{"formula": "Fe2Ge3", "sg": "P-4c2", "case": "neutral Fe vacancy (site 3 of 3), 40-atom cell", "xc": "r²SCAN", "calculated energy of the lowest unoccupied state relative to the highest occupied state [eV]": 0.135}
{"formula": "Sn5Ge2Si9", "sg": "P1", "xc": "HSE06", "calculated energy of the lowest unoccupied state relative to the highest occupied state [eV]": 0.114}
{"formula": "AgAlS₂", "sg": "P3m1", "case": "ruthenium substituting for silver, substitution level 1/9", "xc": "HSE06", "calculated energy of the lowest unoccupied state relative to the highest occupied state [eV]": 1.872, "total magnetic moment per cell [μ_B]": 3, "maximum local spin moment [μ_B]": 2.188}
{"formula": "Si₄Sn", "sg": "C2/m", "xc": "PBEsol", "calculated energy of the lowest unoccupied state relative to the highest occupied state [eV]": 0.152}
{"formula": "zinc-blende InP", "case": "palladium substituting for indium, substitution level 1/16", "xc": "LDA", "remark": "doubtful: the moment doesn't fit the electron count, so bands are partly filled on this k-mesh", "calculated energy of the lowest unoccupied state relative to the highest occupied state [eV]": 0.000}
{"formula": "YCu3Se3", "sg": "R-3", "case": "Ni substituting for Cu, 1 in 12", "xc": "DD-r2SCANH", "calculated energy of the lowest unoccupied state relative to the highest occupied state [eV]": 1.614, "total magnetic moment per cell [μ_B]": 1, "maximum local spin moment [μ_B]": 0.943}
{"formula": "Cl₆KMnSb", "sg": "P312", "case": "neutral copper at an interstitial site, calculated in a cell of 27 atoms", "xc": "HLE16", "calculated energy of the lowest unoccupied state relative to the highest occupied state [eV]": 1.342}
{"formula": "triclinic CaO₅Si₂", "case": "gallium substituting for silicon (site 5 of 5), substitution level 1/8", "xc": "DD-r2SCANH", "calculated energy of the lowest unoccupied state relative to the highest occupied state [eV]": 4.098, "total magnetic moment per cell [μ_B]": 1, "maximum local spin moment [μ_B]": 0.700}
{"formula": "As₂In₇P₂Sb₃", "sg": "R3m", "case": "gallium substituting for indium (site 6 of 7), 14.3% Ga doping", "xc": "HSE06", "calculated energy of the lowest unoccupied state relative to the highest occupied state [eV]": 0.000}
{"formula": "In₃Sc₃Se₈Ti", "sg": "R3̄m", "case": "cadmium substituting for indium, substitution level 1/6", "xc": "vdW-DF-C09", "calculated energy of the lowest unoccupied state relative to the highest occupied state [eV]": 0.000}
{"formula": "AsIn₄P₃", "sg": "Pm", "case": "neutral indium vacancy (site 8 of 8), calculated in a cell of 32 atoms", "xc": "r2SCAN+rVV10+SOC", "calculated energy of the lowest unoccupied state relative to the highest occupied state [eV]": 0.000}
{"formula": "In4Ga4As3Sb5", "sg": "P1", "case": "Se substituting for As (site 2 of 2), 1 in 6", "xc": "HSE06", "calculated energy of the lowest unoccupied state relative to the highest occupied state [eV]": 0.000}
{"formula": "O₂Si", "sg": "P1", "case": "vanadium substituting for silicon (site 2 of 4), substitution level 1/16", "xc": "HSE06", "calculated energy of the lowest unoccupied state relative to the highest occupied state [eV]": 3.134, "total magnetic moment per cell [μ_B]": 1, "maximum local spin moment [μ_B]": 0.789}
{"formula": "trigonal Se", "case": "aluminum on a lattice site, 3.7% Al doping", "xc": "rVV10", "calculated energy of the lowest unoccupied state relative to the highest occupied state [eV]": 0.000}
{"formula": "GeSi₂Sn", "sg": "P1", "case": "arsenic substituting for tin (next to 4 Si), substitution level 1/8", "xc": "PBEsol", "calculated energy of the lowest unoccupied state relative to the highest occupied state [eV]": 0.000}
{"formula": "Hg₄SSe₃", "sg": "Pmn2₁", "case": "tellurium substituting for selenium (site 2 of 2), substitution level 1/12", "xc": "MS1", "calculated energy of the lowest unoccupied state relative to the highest occupied state [eV]": 0.000}
{"formula": "MoSeTe₃W", "sg": "P3m1", "case": "bismuth substituting for molybdenum (site 1 of 2), substitution level 1/6", "xc": "HSE06", "calculated energy of the lowest unoccupied state relative to the highest occupied state [eV]": 0.000}
{"formula": "BeCrS₇Y₃", "sg": "P6₃", "case": "bromine substituting for sulfur (site 2 of 3), substitution level 1/14", "xc": "HISS", "remark": "not the ground state", "calculated energy of the lowest unoccupied state relative to the highest occupied state [eV]": 2.391, "total magnetic moment per cell [μ_B]": 7, "maximum local spin moment [μ_B]": 3.556}
{"formula": "Ge₃SeSn₂Te₄", "sg": "Cm", "case": "neutral tellurium vacancy (site 1 of 4), calculated in a cell of 30 atoms", "xc": "r2SCAN+rVV10", "calculated energy of the lowest unoccupied state relative to the highest occupied state [eV]": 0.000}
{"formula": "2H-CrS₂", "sg": "P6₃/mmc", "case": "neutral sulfur interstitial, calculated in a cell of 24 atoms", "xc": "DD-RSH-CAM", "calculated energy of the lowest unoccupied state relative to the highest occupied state [eV]": 0.160}
{"formula": "AsGa₂In₅P₆", "sg": "R3m", "case": "neutral arsenic-on-gallium antisite (next to 1 As and 3 P), calculated in a cell of 42 atoms", "xc": "PBEsol", "calculated energy of the lowest unoccupied state relative to the highest occupied state [eV]": 0.119}
{"formula": "AsInS", "sg": "P2₁/m", "case": "silicon substituting for arsenic, substitution level 1/8", "xc": "HSE06", "calculated energy of the lowest unoccupied state relative to the highest occupied state [eV]": 0.000}
{"formula": "CdCl₆V₂", "sg": "C2/m", "case": "chromium substituting for vanadium, substitution level 1/6", "xc": "HSE06", "remark": "not the ground state", "calculated energy of the lowest unoccupied state relative to the highest occupied state [eV]": 2.732, "total magnetic moment per cell [μ_B]": 19, "maximum local spin moment [μ_B]": 3.630}
{"formula": "LaN₂OTa", "sg": "Fmm2", "case": "silicon substituting for nitrogen (6-fold site), substitution level 1/16", "xc": "N12", "calculated energy of the lowest unoccupied state relative to the highest occupied state [eV]": 0.000}